First-principles data

monoclinic TaCl4 (C2/m) by r²SCAN -> mass density 4.09 g/cm³, signed distance to the hull of all other phases (positive above) 16 meV atom⁻¹, E_coh 4.20 eV atom⁻¹; vs observed: density = 4.35 g/cm³ (monoclinic)
tetragonal K2PtBr4 (P4/mmm) by r²SCAN -> mass density 4.14 g/cm³, signed distance to the hull of all other phases (positive above) 10 meV atom⁻¹, E_coh 3.11 eV atom⁻¹
Sr2RhOsO6 (I4/m) by r²SCAN -> mass density 7.64 g/cm³, signed distance to the hull of all other phases (positive above) 8 meV atom⁻¹, E_coh 5.39 eV atom⁻¹
CaLaMn2Si2 (P4mm) by r²SCAN -> mass density 4.46 g/cm³, signed distance to the hull of all other phases (positive above) 18 meV atom⁻¹, E_coh 4.18 eV atom⁻¹, total density of states (TDOS) at E_F 0.51 per eV per atom
GdIrGe (Pnma) by r²SCAN -> mass density 12.27 g/cm³, signed distance to the hull of all other phases (positive above) -22 meV atom⁻¹, E_coh 5.95 eV atom⁻¹, total density of states (TDOS) at E_F 0.39 per eV per atom
monoclinic K2W3Mo3Te6 (Pm), spin-unpolarized by r2SCAN+rVV10 -> mass density 5.07 g/cm³, E_coh 4.67 eV atom⁻¹
triclinic Lu4S3Cl6 (P1) by GGA-PBE -> mass density 4.27 g/cm³, signed distance to the hull of all other phases (positive above) 26 meV atom⁻¹, E_coh 4.82 eV atom⁻¹
tetragonal CaBePF (P4/nmm) by r²SCAN -> mass density 2.82 g/cm³, signed distance to the hull of all other phases (positive above) -8 meV atom⁻¹, E_coh 4.67 eV atom⁻¹